Si–N bond-breaking reaction between OH⁻ and a cluster mimicking silicon nitride (Si(NH2)2(OH)-NHSiH3) under aqueous conditions, no further explicit waters, etchant at 1 mol/L, associative path by DLPNO-CCSD(T)/CBS//B3LYP-D4 plus ωB97M-V/SMD solvation (remark: this method missed its lab check; the change with temperature is unreliable; with so few waters the separated reactants lie too high, so the etchant seems too reactive; ωB97M-V's Si-N barriers are far below those from measured etch rates) => log10 of the reaction rate per bond in 1/s from the Eyring equation at 80 °C with 1 M etchant 2.0
the aqueous cleavage of the Si-Cl bond of Si(OH)3-Cl by water, 3 further explicit waters, in pure water, associative path by LC-ωPBE-D3(BJ)/SMD//B3LYP-D4 (remark: this method missed its lab check; the change with temperature is unreliable) => log₁₀(k_TST/s⁻¹) per bond (pure H₂O, 80 °C) 4.9, log₁₀(k_TST/s⁻¹) per bond (pure H₂O, 160 °C) 4.8
rupture of the Si–Ge bond of Si(GeH3)(OH)2-GeH3 (a molecular model of SiGe) in water on attack by HO2⁻ (whose O–O linkage stays intact), 1 M etchant, 3 more waters treated explicitly, associative channel by r2SCAN-D4/SMD//B3LYP-D4 (remark: this method missed its lab check; the change with temperature is unreliable; ωB97M-V's barriers for Ge and SiGe are far above those from measured etch rates) => log10 of the reaction rate per bond in 1/s from the Eyring equation at 80 °C with 1 M etchant 6.9
attack of two HF molecules in water that cleaves the Si–O bond of Si(OSiH3)3-OH (a molecular model of SiO2), associative mechanism, 3 additional explicit waters, preformed etchant complex at 1 mol/L by PBE0-D3(BJ)/SMD//B3LYP-D4 (remark: this method missed its lab check; the change with temperature is unreliable) => log10 of the per-bond transition state theory rate in s⁻¹ at 80 °C with 1 M preformed etchant complex 0.6
scission of the germanium–oxygen bond in Ge(OH)2F-OSiH3 (a molecular model for the oxide of SiGe) by H3PO4 in water, 1 M etchant, 3 more waters treated explicitly, associative channel by r2SCAN-D4/SMD//B3LYP-D4 (remark: this method missed its lab check; the change with temperature is unreliable) => log10 of the reaction rate per bond in 1/s from the Eyring equation at 80 °C with 1 M etchant 5.4, log10 of the reaction rate per bond in 1/s from the Eyring equation at 160 °C with 1 M etchant 4.9
the aqueous cleavage of the Si-N bond of Si(OH)3-NHSiF3 (a cluster model of silicon nitride) by water, 3 further explicit waters, in pure water, associative path by PBE0-D3(BJ)/SMD//B3LYP-D4 (remark: this method missed its lab check; the change with temperature is unreliable; ωB97M-V's Si-N barriers are far below those from measured etch rates) => log₁₀(k_TST/s⁻¹) per bond (pure H₂O, 80 °C) -0.6, log₁₀(k_TST/s⁻¹) per bond (pure H₂O, 160 °C) 0.0
Sc–O bond cleavage in Sc(OH)F(H2O)-OSc(OH)2(H2O) (a cluster model of Sc2O3) by HCl in aqueous solution, pathway with the new ligand coordinating to the metal first, 3 additional explicit waters, preformed etchant complex at 1 mol/L by LC-ωPBE-D3(BJ)/SMD//B3LYP-D4 (remark: this method missed its lab check; the change with temperature is unreliable; the metal has fewer neighbors than in many solids, so may react far more easily than its film; the metal may hold too few waters; ωB97M-V's barriers on metals are below measured ones; forms with a further bridge, which can be much lower, were left out) => log10 of the per-bond transition state theory rate in s⁻¹ at 80 °C with 1 M preformed etchant complex 4.7
aqueous cleavage of the Zn-O bond of Zn(OH)(H2O)2-OZn(OH)(H2O)2 (a cluster model of an oxide of In, Ga, Zn or Sn, such as IGZO or ITO) by HF with H3O⁺, pathway with the new ligand coordinating to the metal first, 3 additional explicit waters, preformed etchant complex at 1 mol/L by LC-ωPBE-D3(BJ)/SMD//B3LYP-D4 (remark: this method missed its lab check; the change with temperature is unreliable; the metal has fewer neighbors than in many solids, so may react far more easily than its film; the metal may hold too few waters; ωB97M-V's barriers on metals are below measured ones; forms with a further bridge, which can be much lower, were left out) => log10 of the per-bond transition state theory rate in s⁻¹ at 80 °C with 1 M preformed etchant complex 7.9
aqueous-phase Ga–O bond breaking by the OH⁻ anion in gallium silicate modeled by the Ga(OH)2(H2O)-OSi(OH)3 cluster, 3 additional explicit water molecules, 1 M etchant, hydrolysis by r2SCAN-D4/SMD//B3LYP-D4 (remark: this method missed its lab check; the change with temperature is unreliable; the metal has fewer neighbors than in many solids, so may react far more easily than its film; the metal may hold too few waters; ωB97M-V's barriers on metals are below measured ones; forms with a further bridge, which can be much lower, were left out) => log10 of the reaction rate per bond in 1/s from the Eyring equation at 80 °C with 1 M etchant 5.5
reaction of the OH⁻ anion with SiH2(OH)–Ge(GeH3)3 (model compound for SiGe) that cleaves the Si–Ge linkage in water, 1 M etchant, 3 more waters treated explicitly, associative channel by r2SCAN-D4/SMD//B3LYP-D4 (remark: this method missed its lab check; the change with temperature is unreliable; ωB97M-V's barriers for Ge and SiGe are far above those from measured etch rates) => log10 of the reaction rate per bond in 1/s from the Eyring equation at 80 °C with 1 M etchant 4.7
the aqueous cleavage of the Si-N bond of SiH(NH2)2-NHSiH3 (a cluster model of hydrogen-rich nitride or polysilazane) by acid hydrolysis with H3O⁺, 3 further explicit waters, etchant at 1 mol/L, associative path by PBE0-D3(BJ)/SMD//B3LYP-D4 (remark: this method missed its lab check; the change with temperature is unreliable; probably overstates the barrier, as another protonated group would leave first; another path, with a much lower barrier, may be taken instead; ωB97M-V's Si-N barriers are far below those from measured etch rates) => log10 of the reaction rate per bond in 1/s from the Eyring equation at 80 °C with 1 M etchant 4.6, log10 of the reaction rate per bond in 1/s from the Eyring equation at 160 °C with 1 M etchant 5.8
the aqueous cleavage of the Zr-O bond of Zr(OH)2F-OZr(OH)3 (a cluster model of ZrO2) by acid hydrolysis with H3O⁺, 3 further explicit waters, etchant at 1 mol/L, hydrolysis by r2SCAN-D4/SMD//B3LYP-D4 (remark: this method missed its lab check; the change with temperature is unreliable; the metal has fewer neighbors than in many solids, so may react far more easily than its film; the metal may hold too few waters; ωB97M-V's barriers on metals are below measured ones; forms with a further bridge, which can be much lower, were left out) => log10 of the reaction rate per bond in 1/s from the Eyring equation at 80 °C with 1 M etchant 4.6, log10 of the reaction rate per bond in 1/s from the Eyring equation at 160 °C with 1 M etchant 5.9
germanium–hydrogen bond cleavage in GeH3-H by HF under aqueous conditions, direct mechanism with no adduct intermediate, 3 additional explicit waters, etchant concentration 1 mol/L by ωB97M-V/C-PCM//B3LYP-D4 (remark: this method missed its lab check; the change with temperature is unreliable; ωB97M-V's barriers for Ge and SiGe are far above those from measured etch rates) => log10 of the reaction rate per bond in 1/s from the Eyring equation at 80 °C with 1 M etchant -10.4
the aqueous cleavage of the Si-Si bond of Si(SiH3)(OH)F-SiH3 (a cluster model of silicon) by HF2⁻, 3 further explicit waters, etchant at 1 mol/L, associative path by LC-ωPBE-D3(BJ)/SMD//B3LYP-D4 (remark: this method missed its lab check; the change with temperature is unreliable) => log10 of the reaction rate per bond in 1/s from the Eyring equation at 80 °C with 1 M etchant 0.2
aqueous cleavage of the Si-O bond of SiF2-O in the ring SiF2O(SiH2O) (a cluster model of strained SiO2) by F⁻, 1 M etchant, 3 more waters treated explicitly, associative channel by LC-ωPBE-D3(BJ)/SMD//B3LYP-D4 (remark: this method missed its lab check; the change with temperature is unreliable; rough, as its top isn't a saddle) => log10 of the reaction rate per bond in 1/s from the Eyring equation at 80 °C with 1 M etchant 5.3
aqueous cleavage of the Si-N bond of Si(SiH3)(NH2)2-NHSiH3 (a cluster model of silicon-rich nitride) by HF, 1 M etchant, 3 more waters treated explicitly, associative channel by ωB97M-V/C-PCM//B3LYP-D4 (remark: this method missed its lab check; the change with temperature is unreliable; probably overstates the barrier, as another protonated group would leave first; ωB97M-V's Si-N barriers are far below those from measured etch rates) => log10 of the reaction rate per bond in 1/s from the Eyring equation at 80 °C with 1 M etchant 2.3
aqueous-phase Y–O bond breaking by the HF2⁻ anion in yttrium silicate modeled by the Y(OH)2(H2O)-OSi(OH)3 cluster, microsolvated by 3 extra waters, 1 mol/L etchant, metal binds the entering ligand first by PBE0-D3(BJ)/SMD//B3LYP-D4 (remark: this method missed its lab check; the change with temperature is unreliable; the metal has fewer neighbors than in many solids, so may react far more easily than its film; the metal may hold too few waters; ωB97M-V's barriers on metals are below measured ones; forms with a further bridge, which can be much lower, were left out) => log10 of the reaction rate per bond in 1/s from the Eyring equation at 80 °C with 1 M etchant 7.2
Si(CH3)(OH)2–OSiH3 + H3PO4·H3O⁺ (aqueous Si–O cleavage, low-k OSG cluster model), associative mechanism, 3 additional explicit waters, preformed etchant complex at 1 mol/L by ωB97M-V/C-PCM//B3LYP-D4 (remark: this method missed its lab check; the change with temperature is unreliable) => log10 of the per-bond transition state theory rate in s⁻¹ at 80 °C with 1 M preformed etchant complex -1.2, log10 of the per-bond transition state theory rate in s⁻¹ at 160 °C with 1 M preformed etchant complex -0.6
the aqueous cleavage of the Al-N bond of [Al(OH)3-NH2]⁻ (a cluster model of AlN in an alkali) by HF, 3 further explicit waters, etchant at 1 mol/L, a path on which the metal first binds the new group by PBE0-D3(BJ)/SMD//B3LYP-D4 (remark: this method missed its lab check; the change with temperature is unreliable; the metal has fewer neighbors than in many solids, so may react far more easily than its film; the metal may hold too few waters; ωB97M-V's barriers on metals are below measured ones) => log10 of the reaction rate per bond in 1/s from the Eyring equation at 80 °C with 1 M etchant 11.4
aqueous-phase Si–Br cleavage through NH3 attack on a Si(SiH3)3–Br cluster representing silicon after halogen etching, 1 M etchant, 3 more waters treated explicitly, associative channel by ωB97M-V/C-PCM//B3LYP-D4 (remark: this method missed its lab check; the change with temperature is unreliable) => log10 of the reaction rate per bond in 1/s from the Eyring equation at 80 °C with 1 M etchant 4.6
aqueous oxidation of the Si-Si bond of SiF2-Si on an edge of a ten-atom cage cut from silicon and capped with H, as on a (100) face (a cluster model of silicon) by peracetic acid, microsolvated by 3 additional H2O, c(etchant) = 1 mol/L, oxidation in multiple steps by PBE0-D3(BJ)/SMD//B3LYP-D4 (remark: this method missed its lab check; the change with temperature is unreliable) => log10 of the reaction rate per bond in 1/s from the Eyring equation at 80 °C with 1 M etchant 4.4
reaction in water in which HOCl oxidizes the Si–H bond of Si(SiH3)3–H (a molecular model of silicon), 3 additional explicit water molecules, 1 M etchant, single-step oxidation by DLPNO-CCSD(T)/CBS//B3LYP-D4 plus ωB97M-V/SMD solvation (remark: this method missed its lab check; the change with temperature is unreliable; B3LYP-D4 and ωB97M-V disagree, so the saddle may be misplaced) => log10 of the reaction rate per bond in 1/s from the Eyring equation at 80 °C with 1 M etchant -7.2
B–F cleavage of [B(OH)3-F]⁻(aq) by OH⁻(aq), 3 more waters included explicitly, 1 mol dm⁻³ etchant, proceeds dissociatively by ωB97M-V/C-PCM//B3LYP-D4 (remark: this method missed its lab check; the change with temperature is unreliable; continuum solvation is poor at so high a charge) => log10 of the reaction rate per bond in 1/s from the Eyring equation at 80 °C with 1 M etchant 3.5
the aqueous cleavage of the Si-H bond of SiH(SiH3)2-H (a cluster model of silicon) by two HF, 3 further explicit waters, etchant at 1 mol/L, its parts already together, associative path by LC-ωPBE-D3(BJ)/SMD//B3LYP-D4 (remark: this method missed its lab check; the change with temperature is unreliable) => log10 of the per-bond transition state theory rate in s⁻¹ at 80 °C with 1 M preformed etchant complex -2.7